{"formula": "FeCrP2", "sg": "#164", "xc": "MACE-MPA-0 (machine-learned potential)", "energy of formation [eV per atom]": -0.44}
{"formula": "Gd2La5Pt16", "sg": "I-42m", "xc": "PBE+U", "energy of formation [eV per atom]": -1.05}
{"formula": "InAlSn4N2", "sg": "#187", "xc": "r2SCAN", "energy of formation [eV per atom]": 0.39}
{"formula": "NbTiSr2Se6", "sg": "#123", "xc": "PBE", "energy of formation [eV per atom]": -1.18}
{"formula": "HgZnSeTe", "sg": "#25", "xc": "PET-OMat-S (machine-learned potential)", "energy of formation [eV per atom]": -0.36}
{"formula": "HgSrBaSb2", "sg": "#156", "xc": "LDA", "remark": "doubtful: it includes the strain energy of another functional's geometry", "energy of formation [eV per atom]": -0.91}
{"formula": "AgK5Te3", "sg": "#189", "xc": "PBEsol", "energy of formation [eV per atom]": -0.76}
{"formula": "La2ZnO4", "sg": "#139", "xc": "PBEsol", "energy of formation [eV per atom]": -2.85}